formula	case	theory	remark	computed centroid of the Se p-derived gap state above the VBM [eV]	computed minimum energy of the Se p in-gap band above the VBM [eV]	computed E$_{top}$(Se p gap level) − E$_{VBM}$ [eV]	degree of filling of the selenium p level in the forbidden gap [%]	selenium share of the selenium p level in the band gap [%]
Se-doped InGaZnO$_{4}$ (R3m, 1.56% of O sites, 7.7×10²⁰ cm⁻³)	Ga/Zn layer-ordered crystal, charge-neutral dopants repeated periodically, Ga_1Zn_3-coordinated site of symmetry 3m, cell at the pristine-host r2SCAN lattice, spin-orbit omitted	TASK on r²SCAN geometries	not checked against measurements; another form is close in energy, and other methods may prefer it; the valence band edge is ill-defined	0.31	0.14	0.43	100	32
In2O3 (Ia-3) with Se on 2.08% of the O sites (9.5×10²⁰ cm⁻³)	periodic array of neutral dopants, at the undoped r2SCAN lattice, no spin-orbit coupling	LAK on r²SCAN geometries	not checked against measurements	0.57	0.20	0.74	100	28
C2/m β-Ga$_{2}$O$_{3}$ with 5.56% Se-for-O substitution (3.2×10²¹ dopants per cm³)	neutral dopant superlattice, 3 Ga nearest neighbors, 1 of them tetrahedrally coordinated, lattice fixed at the undoped r2SCAN value, without SOC	LAK on r²SCAN geometries	not checked against measurements; the valence band edge is ill-defined	0.69	-0.03	1.16	100	35